BeCdSi2As4 [I-4], (101) surface, ending in Cd over As and, on the other side, ending in As over Be by r²SCAN => avg. surface energy γ_s 0.92 J m⁻², mean tensile surface stress τ (in-plane average) 2.1 N/m
ε-bismuth sesquioxide(010) slab, outermost layer O, subsurface Bi, from the bulk band edges by HSE06 => valence band maximum below the vacuum level 7.17 eV
BaPtAuAl₅(011) slab [Imm2, orthorhombic], outermost layer Ba, subsurface Al and, on the other side, outermost layer Al, subsurface Pt by r²SCAN => avg. surface energy γ_s 1.22 J m⁻², mean tensile surface stress τ (in-plane average) 0.6 N/m
MgCdZn₂Te₄(102) slab [I4̄2m, tetragonal], outermost layer MgCdZn₂Te₄, subsurface MgCdZn₂Te₄ by r²SCAN+rVV10 => γ_surf 0.42 J m⁻²
NiS₃O₉(010) slab [Cc, monoclinic], outermost layer a half-occupied layer of Ni, subsurface O, from the bulk band edges by HSE06 => valence band maximum below the vacuum level 9.52 eV
Ti2O(PO4)2 [P-1], (101) surface, ending in O over O, P, 2 O, OP and 2 O, from the bulk band edges by HSE06 => valence band maximum below the vacuum level 11.49 eV
Mo0.5Mn0.5B [Cmcm], random alloy by r²SCAN => average nearest-neighbor distance d(Mo–B) 2.32 angstrom, average nearest-neighbor distance d(Mn–B) 2.27 angstrom
hexagonal barium titanium selenide(213̄0) slab, outermost layer a half-occupied layer of Se, subsurface Se (out of BaSe), Ba (out of BaSe), a half-occupied layer of Se and 2 Ti by r²SCAN+rVV10 => work function φ 4.82 eV